- CuAl5(100) surface (space group No. 65), 3.9 Å slab: PBEsol surface energy 1.19 J/m2